Relaxed structures from a DFT study of Hf on La's site next to Hf on La's site in La2O3 (P-3m1)

They can include metastable forms and reference structures, such as a clean host or a free molecule. Learned potentials proposed many of the starting structures, and made any amorphous part.

A periodic cell (Hf2La46O72, charge +2), relaxed in HSE06:
120
Lattice="0 13.5758 0 11.757 -6.7879 0 0 -6.7879 -12.2783" pbc="T T T"
O 0.337 -4.784 -11.592
O 3.489 -4.652 -11.458
O 11.749 -4.597 -11.359
O 1.941 -1.176 -11.355
O 3.881 2.307 -11.38
O 1.869 6.055 -11.417
O 9.824 -8.016 -11.293
O 7.794 -4.545 -11.268
O 9.865 -1.158 -11.298
O 7.906 2.302 -11.259
O 5.803 -7.8 -11.202
O 5.886 -1.066 -11.248
La 0.05 -2.425 -10.778
La 9.91 1.118 -10.769
La 0.043 4.432 -10.772
La 7.733 -8.985 -10.706
La 9.771 -5.711 -10.722
La 5.706 -5.532 -10.735
La 7.867 -2.257 -10.668
La 3.946 -2.236 -10.749
La 1.977 1.099 -10.745
La 5.866 1.234 -10.703
La 3.826 4.575 -10.689
Hf 1.903 -5.639 -10.533
O 5.642 -3.437 -9.328
O 5.76 3.449 -9.297
O 1.916 3.521 -9.342
O 10.312 -10.507 -9.183
O 3.406 -6.464 -9.234
O 1.675 -3.858 -9.235
O 9.894 -3.408 -9.192
O 3.823 0.012 -9.224
O 0.286 7.251 -9.182
O 7.957 -6.844 -9.12
O 0.044 -0.129 -9.075
O 8.075 0.041 -9.089
Hf 0.058 9.031 -7.884
La 9.891 -7.97 -7.728
La 7.851 -4.629 -7.714
La 11.741 -4.495 -7.672
La 9.771 -1.16 -7.668
La 5.85 -1.139 -7.749
La 8.011 2.137 -7.682
La 3.946 2.315 -7.696
La 5.984 5.589 -7.711
La 3.807 -4.514 -7.648
La 1.917 -1.039 -7.645
La 1.911 5.817 -7.639
O 5.812 -5.698 -7.158
O 7.831 -2.329 -7.169
O 7.914 4.404 -7.215
O 3.853 -2.238 -7.119
O 5.924 1.149 -7.149
O 1.968 1.202 -7.058
O 0.019 4.568 -7.062
O 3.894 4.62 -7.124
O 9.837 -5.702 -7.037
O 0.091 -2.662 -7
O 10.229 1.257 -6.96
O 1.624 8.177 -6.825
O 9.808 -8.003 -5.381
O 5.935 -1.154 -5.41
O 7.818 -4.58 -5.309
O 3.933 -4.537 -5.272
O 9.743 -1.141 -5.304
O 7.933 2.173 -5.33
O 3.952 2.293 -5.256
O 5.958 5.626 -5.347
O 1.971 5.785 -5.288
O 1.921 -1.047 -5.239
O 0.001 2.26 -5.151
La 9.78 -5.751 -4.606
La 5.871 -5.704 -4.628
La 7.812 -2.318 -4.625
La 3.956 -2.221 -4.6
La 5.917 1.078 -4.637
La 7.86 4.45 -4.601
La 0.038 4.573 -4.583
La 3.919 4.596 -4.631
La 11.752 -9.027 -4.548
La 9.805 1.062 -4.498
La 2.002 1.193 -4.544
La 2.012 7.976 -4.468
O 11.745 2.271 -4.172
O 4.252 -0.13 -3.199
O 2.043 3.714 -3.184
O 11.43 -6.993 -3.132
O 5.897 -3.334 -3.071
O 7.792 -0.009 -3.081
O 5.926 3.401 -3.057
O 7.821 6.726 -3.068
O 4.021 6.783 -3.137
O 9.696 -3.391 -3.002
O 11.675 -0.321 -2.955
O 2.287 10.385 -3.006
O 9.465 3.522 -2.939
O 1.972 1.122 -1.967
La 11.706 -4.584 -1.671
La 1.965 -1.157 -1.591
La 11.715 2.199 -1.595
La 3.912 2.33 -1.641
La 1.923 5.607 -1.556
La 7.847 -4.479 -1.511
La 9.799 -1.204 -1.507
La 5.858 -1.058 -1.538
La 7.801 2.315 -1.501
La 9.762 5.613 -1.539
La 5.905 5.711 -1.514
La 3.937 9.143 -1.533
O 1.959 7.92 -0.988
O 9.785 -5.647 -0.866
O 11.747 -2.393 -0.85
O 9.766 1.099 -0.883
O 0.04 11.227 -0.9
O 3.91 -2.181 -0.758
O 7.76 -2.234 -0.792
O 5.785 1.219 -0.809
O 3.974 4.534 -0.835
O 5.899 7.973 -0.83
O 7.783 4.546 -0.729

A periodic cell (Hf2La46O72), relaxed in HSE06:
120
Lattice="0 13.5758 0 11.757 -6.7879 0 0 -6.7879 -12.2783" pbc="T T T"
O 3.514 -4.775 -11.587
O 1.976 -7.498 -11.538
O 0.376 -4.707 -11.547
O 9.846 -7.931 -11.368
O 7.843 -4.695 -11.352
O 7.904 2.217 -11.36
O 0.025 2.34 -11.406
O 3.943 2.306 -11.377
O 5.857 -7.934 -11.277
O 1.984 -1.145 -11.321
O 5.787 -1.086 -11.313
O 9.798 -1.117 -11.303
La 5.716 -5.576 -10.795
La 3.936 -2.476 -10.795
La 7.731 -2.379 -10.799
La 0.043 -2.344 -10.772
La 1.983 1.142 -10.754
La 9.936 1.18 -10.797
La 0.088 4.621 -10.802
La 3.83 4.603 -10.773
La 7.864 -9.055 -10.71
La 9.855 -5.656 -10.746
La 5.896 1.144 -10.717
Hf 1.943 -5.648 -10.504
O 10.02 -10.269 -9.369
O 1.987 -3.854 -9.357
O 1.96 3.628 -9.379
O 0.358 7.031 -9.36
O 3.513 -6.536 -9.328
O 5.761 -3.532 -9.283
O 9.723 -3.468 -9.206
O 0.043 0.071 -9.203
O 7.947 -6.927 -9.075
O 7.75 -0.015 -9.086
O 3.904 0.164 -9.102
O 5.993 3.352 -9.099
La 9.876 -7.89 -7.723
La 3.906 -4.58 -7.651
La 7.825 -4.63 -7.732
La 11.71 -4.458 -7.721
La 9.637 -1.182 -7.729
La 5.839 -1.125 -7.734
La 1.989 -0.948 -7.69
La 3.974 2.29 -7.671
La 1.964 5.721 -7.684
La 0.024 9.05 -7.666
La 7.812 2.174 -7.64
La 6.034 5.53 -7.626
O 11.698 -2.171 -7.15
O 5.857 -5.796 -7.051
O 7.78 -2.36 -7.102
O 0.112 -2.254 -7.103
O 3.843 -2.285 -7.136
O 9.811 1.101 -7.061
O 1.949 1.274 -7.07
O 3.951 4.592 -7.071
O 9.822 -5.649 -7.039
O 5.868 1.115 -6.957
O 7.978 4.443 -6.987
O 1.948 7.965 -6.907
O 5.9 -1.198 -5.36
O 9.879 -7.897 -5.304
O 7.805 -4.593 -5.285
O 11.752 -4.477 -5.285
O 9.665 -1.111 -5.303
O 1.984 -0.994 -5.278
O 1.955 5.713 -5.305
O 3.979 -4.603 -5.196
O 3.911 2.278 -5.221
O 11.723 2.278 -5.216
O 7.809 2.24 -5.106
O 5.959 5.526 -5.146
La 5.906 -5.754 -4.561
La 9.816 -5.634 -4.593
La 3.909 -2.276 -4.645
La 7.803 -2.335 -4.621
La 0.073 -2.235 -4.608
La 11.72 -2.195 -4.647
La 9.794 1.115 -4.575
La 3.838 4.542 -4.555
La 8.023 4.534 -4.565
La 1.951 7.944 -4.561
La 5.816 1.017 -4.52
La 1.946 1.238 -4.536
O 4.166 -0.426 -3.204
O 1.694 3.754 -3.249
O 1.965 10.257 -3.151
O 9.763 -3.386 -3.109
O 0.014 0.048 -3.078
O 11.689 -0.012 -3.09
O 9.904 3.533 -3.097
O 7.999 6.792 -3.095
O 5.926 -3.452 -2.999
O 7.742 -0.076 -2.978
O 3.908 6.678 -3.026
O 5.493 3.142 -2.754
O 2.432 1.402 -1.841
La 2.082 -0.988 -1.66
La 5.877 -1.241 -1.564
La 0.167 2.294 -1.65
La 11.737 2.341 -1.557
La 1.884 5.669 -1.584
La 7.88 -4.566 -1.533
La 9.765 -1.132 -1.541
La 9.848 5.694 -1.546
La 3.959 9.029 -1.54
La 7.679 2.221 -1.447
La 5.798 5.504 -1.433
Hf 4.175 2.39 -1.307
O 9.918 -5.596 -0.877
O 5.638 0.999 -0.935
O 9.783 1.167 -0.925
O 3.699 4.357 -0.949
O 7.904 4.529 -0.942
O 5.895 7.853 -0.893
O 1.953 7.955 -0.921
O 0.104 11.395 -0.89
O 3.851 -2.288 -0.841
O 7.865 -2.311 -0.825
O 11.721 -2.3 -0.849

A periodic cell (Hf2La46O72, charge -2), relaxed in HSE06:
120
Lattice="0 13.5758 0 11.757 -6.7879 0 0 -6.7879 -12.2783" pbc="T T T"
O 11.731 -11.575 -11.495
O 7.865 -4.788 -11.496
O 9.849 -7.98 -11.387
O 9.747 -1.192 -11.387
O 0.02 2.306 -11.397
O 7.82 2.306 -11.397
O 3.92 2.399 -11.42
O 5.933 -7.532 -11.285
O 1.906 6.044 -11.285
Hf 1.905 -5.392 -11.169
Hf 5.934 -5.392 -11.169
O 3.92 -5.088 -11.218
O 1.963 -1.095 -11.155
O 5.876 -1.094 -11.155
La 0.08 -2.457 -10.817
La 3.92 -2.528 -10.818
La 7.759 -2.457 -10.817
La 7.832 -8.965 -10.704
La 9.884 -5.724 -10.742
La 9.712 1.064 -10.742
La 2.014 1.223 -10.727
La 5.825 1.223 -10.727
La 0.007 4.611 -10.704
La 3.92 4.761 -10.68
O 1.84 -4.086 -9.566
O 5.999 -4.087 -9.566
O 1.985 3.546 -9.251
O 5.854 3.546 -9.251
O 9.835 -10.313 -9.242
O 9.76 -3.525 -9.242
O 8.154 -6.9 -9.108
O 11.442 -0.113 -9.109
O 0.021 0.128 -9.108
O 7.818 0.128 -9.108
O 3.919 0.43 -9.149
O 3.92 -7.108 -8.873
La 3.919 -4.762 -7.957
O 3.92 -2.339 -8.039
La 7.833 -4.663 -7.778
La 1.98 -0.999 -7.839
La 5.86 -0.999 -7.839
La 0.006 8.913 -7.778
La 9.858 -7.94 -7.719
La 11.704 -4.537 -7.654
La 9.738 -1.153 -7.719
La 7.892 2.251 -7.654
La 1.973 5.609 -7.669
La 5.866 5.609 -7.669
La 3.92 2.316 -7.641
O 0.141 -2.335 -7.218
O 7.698 -2.335 -7.218
O 5.888 -5.722 -7.03
O 9.812 -5.677 -6.957
O 11.695 -2.301 -6.995
O 9.784 1.111 -6.957
O 1.95 1.19 -6.994
O 5.889 1.19 -6.994
O 7.901 4.487 -6.995
O 1.951 7.854 -7.03
O 3.92 4.498 -6.862
O 3.919 -4.436 -5.452
O 2.074 -1.164 -5.445
O 5.765 -1.164 -5.444
O 9.89 -7.953 -5.274
O 7.825 -4.541 -5.266
O 9.706 -1.165 -5.274
O 0.014 9.035 -5.266
O 1.933 5.643 -5.212
O 5.906 5.643 -5.212
O 11.751 -4.547 -5.15
O 7.845 2.241 -5.15
O 3.919 2.251 -5.117
La 0.083 -2.29 -4.699
La 7.755 -2.29 -4.699
La 5.817 -5.657 -4.637
La 9.762 -5.677 -4.579
La 11.721 -2.244 -4.589
La 1.974 1.082 -4.584
La 5.865 1.082 -4.584
La 9.834 1.111 -4.579
La 7.876 4.544 -4.589
La 2.022 7.919 -4.637
La 3.919 -2.296 -4.543
La 3.92 4.559 -4.508
O 3.919 6.988 -3.253
O 3.92 -0.193 -3.165
O 9.69 -3.362 -3.067
O 5.802 -3.347 -3.116
O 0.137 -0.112 -3.12
O 7.702 -0.112 -3.12
O 11.683 -0.044 -3.104
O 9.906 3.426 -3.068
O 7.913 6.743 -3.104
O 2.037 10.229 -3.116
O 1.915 3.462 -3.021
O 5.924 3.462 -3.021
La 1.982 -1.125 -1.566
La 5.857 -1.125 -1.566
La 9.723 -1.145 -1.576
La 0.06 2.297 -1.618
La 7.779 2.297 -1.617
La 9.873 5.643 -1.576
La 7.855 -4.517 -1.547
La 11.742 2.272 -1.547
La 3.919 2.44 -1.483
La 1.872 5.596 -1.455
La 5.967 5.595 -1.455
La 3.92 9.064 -1.525
O 9.784 -5.667 -0.974
O 1.99 1.082 -1.015
O 5.849 1.082 -1.014
O 9.812 1.121 -0.974
O 3.919 4.77 -1.045
O 11.622 -2.273 -0.906
O 7.974 4.515 -0.906
O 1.964 7.914 -0.893
O 5.875 7.913 -0.893
O 7.766 -2.252 -0.836
O 3.92 -2.197 -0.814
O 0.073 11.324 -0.836

A periodic cell (Hf2La46O72, charge +2), relaxed in DD-r2SCAN (22.5% exact exchange):
120
Lattice="0 13.59 0 11.7693 -6.795 0 0 -6.795 -12.2225" pbc="T T T"
O 0.355 -4.784 -11.541
O 3.503 -4.66 -11.392
O 1.878 6.066 -11.357
O 1.959 -1.178 -11.294
O 0.003 2.205 -11.302
O 3.898 2.313 -11.307
O 9.841 -8.018 -11.233
O 7.812 -4.545 -11.216
O 5.893 -1.075 -11.193
O 9.882 -1.146 -11.241
O 7.926 2.306 -11.209
O 5.813 -7.819 -11.148
La 9.792 -5.708 -10.663
La 5.736 -5.549 -10.667
La 0.058 -2.419 -10.725
La 3.955 -2.25 -10.689
La 1.984 1.103 -10.687
La 9.934 1.13 -10.721
La 0.046 4.448 -10.714
La 7.754 -8.996 -10.647
La 7.883 -2.256 -10.609
La 5.889 1.227 -10.64
La 3.832 4.587 -10.632
Hf 1.912 -5.64 -10.491
O 5.684 -3.44 -9.269
O 1.924 3.523 -9.279
O 3.42 -6.478 -9.193
O 1.686 -3.866 -9.189
O 9.903 -3.401 -9.162
O 3.842 0.009 -9.17
O 5.807 3.442 -9.232
O 10.325 -10.505 -9.139
O 7.939 -6.834 -9.1
O 0.052 -0.12 -9.052
O 8.062 0.047 -9.063
O 0.289 7.268 -9.143
Hf 0.063 9.042 -7.841
La 9.913 -7.98 -7.7
La 7.855 -4.619 -7.692
La 5.862 -1.137 -7.723
La 8.009 2.156 -7.665
La 3.953 2.316 -7.669
La 5.991 5.603 -7.685
La 3.811 -4.523 -7.611
La 11.762 -4.496 -7.645
La 9.79 -1.142 -7.643
La 1.93 -1.046 -7.618
La 1.918 5.821 -7.607
O 7.932 4.427 -7.184
O 5.819 -5.698 -7.123
O 7.852 -2.318 -7.139
O 3.863 -2.247 -7.091
O 5.933 1.153 -7.116
O 3.904 4.626 -7.099
O 9.848 -5.706 -7.025
O 0.097 -2.664 -6.975
O 1.973 1.197 -7.03
O 0.017 4.58 -7.038
O 10.242 1.267 -6.94
O 1.62 8.186 -6.791
O 9.831 -8.002 -5.356
O 5.941 -1.152 -5.378
O 7.83 -4.576 -5.285
O 9.76 -1.128 -5.28
O 7.94 2.187 -5.31
O 5.966 5.637 -5.317
O 1.98 5.785 -5.258
O 3.937 -4.545 -5.237
O 1.934 -1.053 -5.214
O 3.958 2.296 -5.229
O 0.006 2.267 -5.137
La 5.884 -5.704 -4.599
La 9.795 -5.745 -4.588
La 7.83 -2.31 -4.602
La 3.964 -2.226 -4.576
La 5.928 1.086 -4.614
La 7.876 4.465 -4.584
La 0.035 4.579 -4.56
La 3.93 4.597 -4.606
La 0.004 -2.242 -4.521
La 9.82 1.079 -4.476
La 2.006 1.191 -4.517
La 2.008 7.981 -4.431
O 11.76 2.276 -4.182
O 4.239 -0.122 -3.174
O 2.037 3.696 -3.164
O 11.477 -6.977 -3.117
O 5.902 -3.342 -3.051
O 7.804 -0.003 -3.061
O 7.843 6.744 -3.058
O 4.024 6.782 -3.098
O 9.721 -3.379 -3.011
O 5.941 3.405 -3.049
O 2.268 10.379 -2.992
O 11.708 -0.294 -2.946
O 9.506 3.525 -2.936
O 1.985 1.126 -1.927
La 11.737 -4.579 -1.678
La 1.971 -1.15 -1.589
La 11.74 2.211 -1.592
La 3.925 2.323 -1.633
La 7.861 -4.484 -1.51
La 9.815 -1.195 -1.504
La 5.869 -1.063 -1.526
La 7.817 2.316 -1.495
La 1.941 5.618 -1.55
La 9.781 5.629 -1.533
La 5.914 5.712 -1.507
La 3.95 9.148 -1.521
O 1.97 7.931 -0.972
O 9.808 -5.643 -0.873
O 11.765 -2.383 -0.852
O 9.787 1.106 -0.88
O 0.042 11.25 -0.895
O 3.914 -2.186 -0.753
O 7.779 -2.235 -0.793
O 5.805 1.216 -0.799
O 3.985 4.531 -0.829
O 5.915 7.979 -0.825
O 7.804 4.555 -0.731

A periodic cell (Hf2La46O72), relaxed in DD-r2SCAN (22.5% exact exchange):
120
Lattice="0 13.59 0 11.7693 -6.795 0 0 -6.795 -12.2225" pbc="T T T"
O 1.957 -7.506 -11.472
O 3.492 -4.787 -11.53
O 0.36 -4.724 -11.483
O 9.838 -7.948 -11.309
O 7.835 -4.695 -11.298
O 1.967 -1.157 -11.266
O 5.775 -1.086 -11.26
O 9.792 -1.121 -11.254
O 7.892 2.221 -11.309
O 0.005 2.334 -11.345
O 3.924 2.308 -11.322
O 5.843 -7.935 -11.231
La 7.848 -9.065 -10.657
La 9.84 -5.668 -10.69
La 5.709 -5.582 -10.74
La 3.922 -2.478 -10.738
La 7.725 -2.376 -10.745
La 0.025 -2.35 -10.707
La 1.967 1.137 -10.698
La 5.882 1.145 -10.668
La 9.915 1.172 -10.734
La 0.062 4.615 -10.738
La 3.825 4.604 -10.709
Hf 1.926 -5.659 -10.461
O 9.982 -10.278 -9.303
O 3.502 -6.547 -9.28
O 1.967 -3.864 -9.306
O 1.945 3.601 -9.318
O 0.339 7.032 -9.306
O 5.762 -3.528 -9.225
O 9.732 -3.455 -9.177
O 0.022 0.044 -9.169
O 7.922 -6.919 -9.052
O 7.765 -0.013 -9.076
O 3.891 0.139 -9.079
O 5.958 3.371 -9.084
La 9.865 -7.908 -7.695
La 7.811 -4.632 -7.703
La 11.713 -4.47 -7.694
La 9.639 -1.183 -7.704
La 5.827 -1.132 -7.714
La 1.971 -0.967 -7.666
La 3.952 2.292 -7.653
La 3.889 -4.589 -7.612
La 7.81 2.182 -7.617
La 6.009 5.543 -7.601
La 1.946 5.725 -7.645
La 0.006 9.05 -7.624
O 7.776 -2.357 -7.079
O 0.087 -2.263 -7.069
O 3.832 -2.293 -7.108
O 11.696 -2.181 -7.118
O 1.935 1.257 -7.051
O 5.846 -5.799 -7.016
O 9.814 -5.659 -7.02
O 5.86 1.116 -6.953
O 9.8 1.101 -7.026
O 7.955 4.454 -6.966
O 3.934 4.593 -7.043
O 1.93 7.969 -6.865
O 9.865 -7.912 -5.272
O 7.799 -4.595 -5.257
O 11.751 -4.494 -5.261
O 5.888 -1.198 -5.341
O 9.662 -1.116 -5.275
O 1.964 -1.009 -5.252
O 1.938 5.713 -5.268
O 3.961 -4.612 -5.161
O 3.896 2.275 -5.213
O 11.716 2.276 -5.172
O 7.794 2.246 -5.09
O 5.939 5.531 -5.118
La 9.811 -5.643 -4.574
La 3.899 -2.283 -4.62
La 7.791 -2.332 -4.599
La 0.052 -2.239 -4.579
La 11.711 -2.207 -4.621
La 5.894 -5.76 -4.528
La 5.801 1.022 -4.505
La 9.775 1.114 -4.539
La 1.941 1.228 -4.508
La 3.824 4.534 -4.525
La 7.999 4.537 -4.537
La 1.934 7.943 -4.521
O 4.137 -0.409 -3.199
O 1.683 3.735 -3.234
O 11.763 -6.76 -3.061
O 9.768 -3.394 -3.092
O 11.685 -0.024 -3.064
O 9.875 3.512 -3.07
O 7.97 6.799 -3.078
O 1.956 10.263 -3.118
O 5.905 -3.445 -2.998
O 7.741 -0.069 -2.978
O 3.895 6.687 -3.006
O 5.471 3.143 -2.757
O 2.419 1.4 -1.827
La 5.862 -1.237 -1.558
La 2.063 -0.993 -1.65
La 0.15 2.291 -1.643
La 11.73 2.336 -1.552
La 1.868 5.668 -1.574
La 7.871 -4.573 -1.532
La 9.763 -1.142 -1.538
La 7.676 2.225 -1.453
La 9.841 5.697 -1.54
La 3.936 9.042 -1.541
La 5.784 5.515 -1.437
Hf 4.158 2.389 -1.301
O 3.683 4.352 -0.953
O 9.907 -5.606 -0.874
O 5.622 1.003 -0.943
O 9.773 1.16 -0.922
O 7.89 4.536 -0.948
O 5.88 7.865 -0.898
O 1.935 7.957 -0.918
O 0.084 11.4 -0.884
O 3.839 -2.287 -0.834
O 7.851 -2.313 -0.83
O 11.716 -2.312 -0.839

A periodic cell (Hf2La46O72, charge -2), relaxed in DD-r2SCAN (22.5% exact exchange):
120
Lattice="0 13.59 0 11.7693 -6.795 0 0 -6.795 -12.2225" pbc="T T T"
O 11.761 -11.588 -11.391
O 7.856 -4.793 -11.391
O 9.855 -8 -11.325
O 9.762 -1.205 -11.325
O 0.029 2.293 -11.335
O 7.819 2.293 -11.335
O 3.924 2.366 -11.34
O 5.931 -7.557 -11.212
O 3.924 -5.151 -11.191
O 1.976 -1.114 -11.155
O 5.872 -1.114 -11.155
O 1.917 6.033 -11.212
Hf 1.917 -5.416 -11.101
Hf 5.931 -5.416 -11.101
La 3.924 -2.581 -10.836
La 0.083 -2.446 -10.755
La 7.765 -2.446 -10.755
La 7.83 -8.986 -10.651
La 9.892 -5.737 -10.681
La 9.725 1.058 -10.681
La 2.008 1.187 -10.676
La 5.84 1.187 -10.676
La 0.018 4.604 -10.651
La 3.924 4.75 -10.624
O 1.929 -4.058 -9.506
O 5.919 -4.059 -9.506
O 9.834 -10.319 -9.194
O 9.783 -3.524 -9.194
O 1.986 3.512 -9.193
O 5.862 3.512 -9.193
O 8.126 -6.918 -9.057
O 11.491 -0.123 -9.057
O 0.02 0.083 -9.103
O 7.828 0.083 -9.103
O 3.924 0.273 -9.066
O 3.924 -7.108 -8.816
La 3.924 -4.78 -7.863
La 1.994 -1.029 -7.766
La 5.854 -1.029 -7.766
La 9.867 -7.974 -7.691
La 7.839 -4.686 -7.735
La 9.75 -1.179 -7.691
La 0.009 8.904 -7.735
La 11.723 -4.553 -7.634
La 7.894 2.242 -7.634
La 3.924 2.296 -7.619
La 1.972 5.604 -7.636
La 5.876 5.604 -7.636
O 3.924 -2.361 -7.431
O 0.136 -2.361 -7.177
O 7.712 -2.361 -7.177
O 5.903 -5.744 -6.975
O 11.709 -2.322 -6.967
O 1.953 1.168 -6.974
O 5.896 1.168 -6.974
O 7.908 4.473 -6.967
O 1.945 7.846 -6.975
O 9.827 -5.703 -6.943
O 9.79 1.092 -6.943
O 3.924 4.475 -6.841
O 2.015 -1.151 -5.367
O 5.833 -1.151 -5.367
O 3.924 -4.546 -5.349
O 9.891 -7.98 -5.247
O 7.842 -4.57 -5.235
O 9.726 -1.185 -5.247
O 1.935 5.62 -5.174
O 5.913 5.62 -5.174
O 0.006 9.02 -5.236
O 11.759 -4.565 -5.144
O 3.924 2.23 -5.115
O 7.858 2.23 -5.144
La 0.065 -2.319 -4.656
La 3.924 -2.327 -4.697
La 7.783 -2.319 -4.656
La 5.846 -5.699 -4.575
La 9.786 -5.706 -4.554
La 11.731 -2.276 -4.56
La 9.831 1.089 -4.554
La 7.886 4.519 -4.56
La 2.002 7.891 -4.575
La 1.969 1.09 -4.545
La 5.879 1.09 -4.545
La 3.924 4.534 -4.482
O 3.924 6.908 -3.176
O 5.824 -3.376 -3.101
O 9.714 -3.387 -3.052
O 3.924 -0.184 -3.134
O 0.086 -0.094 -3.087
O 7.762 -0.094 -3.087
O 11.708 -0.049 -3.077
O 9.903 3.408 -3.053
O 7.91 6.746 -3.077
O 2.024 10.214 -3.101
O 1.913 3.406 -3.027
O 5.935 3.406 -3.027
La 1.999 -1.152 -1.59
La 5.849 -1.152 -1.591
La 9.736 -1.153 -1.563
La 0.054 2.277 -1.594
La 7.794 2.277 -1.594
La 9.881 5.642 -1.563
La 7.858 -4.533 -1.542
La 11.76 2.262 -1.542
La 3.924 2.373 -1.491
La 1.89 5.591 -1.469
La 5.958 5.591 -1.469
La 3.924 9.067 -1.533
O 3.924 4.711 -1.052
O 1.968 1.046 -0.993
O 5.88 1.047 -0.993
O 9.794 -5.679 -0.943
O 11.644 -2.284 -0.903
O 9.824 1.116 -0.943
O 7.973 4.511 -0.903
O 1.969 7.91 -0.896
O 5.879 7.91 -0.896
O 7.77 -2.265 -0.84
O 3.924 -2.221 -0.799
O 0.078 11.325 -0.84

A periodic cell (Hf2La46O72, charge +2), relaxed in r2SCAN:
120
Lattice="0 13.632 0 11.8057 -6.816 0 0 -6.816 -12.2535" pbc="T T T"
O 0.356 -4.801 -11.574
O 3.511 -4.673 -11.425
O 1.885 6.087 -11.387
O 9.873 -8.044 -11.26
O 1.963 -1.18 -11.321
O 9.912 -1.152 -11.268
O 0.001 2.211 -11.332
O 3.911 2.321 -11.34
O 5.833 -7.842 -11.175
O 7.835 -4.561 -11.244
O 5.911 -1.077 -11.22
O 7.951 2.311 -11.237
La 7.779 -9.025 -10.671
La 9.822 -5.727 -10.689
La 5.75 -5.564 -10.694
La 0.059 -2.431 -10.75
La 3.966 -2.256 -10.714
La 1.992 1.11 -10.711
La 9.967 1.132 -10.746
La 5.906 1.233 -10.667
La 0.048 4.463 -10.737
La 3.845 4.601 -10.657
La 7.905 -2.266 -10.634
Hf 1.918 -5.658 -10.519
O 5.698 -3.451 -9.3
O 1.931 3.529 -9.312
O 5.819 3.453 -9.261
O 10.357 -10.54 -9.164
O 3.431 -6.495 -9.214
O 1.691 -3.876 -9.213
O 9.934 -3.418 -9.183
O 3.853 0.015 -9.195
O 0.291 7.289 -9.165
O 7.968 -6.856 -9.118
O 0.051 -0.117 -9.067
O 8.09 0.048 -9.079
Hf 0.063 9.07 -7.859
La 9.942 -8.005 -7.722
La 7.881 -4.636 -7.712
La 11.796 -4.513 -7.667
La 5.883 -1.138 -7.744
La 9.821 -1.147 -7.665
La 8.038 2.161 -7.685
La 3.966 2.323 -7.69
La 6.008 5.622 -7.707
La 3.821 -4.536 -7.632
La 1.934 -1.05 -7.641
La 1.923 5.843 -7.629
O 7.876 -2.327 -7.158
O 7.955 4.438 -7.203
O 5.836 -5.714 -7.141
O 3.876 -2.251 -7.111
O 5.953 1.158 -7.134
O 0.019 4.593 -7.057
O 3.915 4.641 -7.118
O 9.877 -5.724 -7.039
O 0.097 -2.674 -6.991
O 1.981 1.202 -7.047
O 10.277 1.27 -6.954
O 1.626 8.214 -6.805
O 9.86 -8.028 -5.37
O 5.96 -1.155 -5.394
O 7.854 -4.592 -5.295
O 9.791 -1.134 -5.294
O 7.967 2.192 -5.322
O 5.984 5.655 -5.333
O 1.986 5.805 -5.272
O 3.95 -4.557 -5.249
O 1.94 -1.055 -5.23
O 3.971 2.304 -5.242
O 0.005 2.273 -5.149
La 9.825 -5.766 -4.597
La 5.902 -5.722 -4.61
La 7.854 -2.318 -4.612
La 3.977 -2.231 -4.587
La 5.947 1.09 -4.624
La 7.899 4.479 -4.593
La 0.037 4.592 -4.57
La 3.942 4.613 -4.616
La 0.005 -2.249 -4.532
La 9.85 1.08 -4.487
La 2.013 1.195 -4.533
La 2.016 8.007 -4.441
O 11.796 2.282 -4.191
O 4.255 -0.124 -3.186
O 2.044 3.712 -3.174
O 11.511 -7.001 -3.125
O 5.921 -3.346 -3.059
O 7.825 -0.007 -3.07
O 5.963 3.42 -3.055
O 4.04 6.802 -3.111
O 7.867 6.759 -3.066
O 9.748 -3.389 -3.014
O 11.744 -0.299 -2.951
O 2.277 10.414 -3
O 9.533 3.537 -2.939
O 1.992 1.13 -1.934
La 11.771 -4.594 -1.684
La 1.977 -1.154 -1.593
La 11.775 2.218 -1.592
La 3.937 2.333 -1.638
La 1.945 5.636 -1.554
La 7.886 -4.497 -1.515
La 9.846 -1.201 -1.509
La 5.889 -1.066 -1.532
La 7.841 2.323 -1.501
La 9.81 5.643 -1.538
La 5.934 5.73 -1.513
La 3.962 9.179 -1.528
O 1.977 7.956 -0.976
O 9.837 -5.662 -0.875
O 11.802 -2.393 -0.853
O 9.816 1.109 -0.883
O 0.042 11.284 -0.895
O 3.927 -2.191 -0.755
O 7.803 -2.242 -0.792
O 5.821 1.221 -0.803
O 3.997 4.547 -0.831
O 5.934 8.005 -0.829
O 7.827 4.568 -0.731
